DFT results

crystal, symmetry, theory, bulk elastic modulus [GPa]
SrAg4In, F-43m, GGA-PBEsol, 75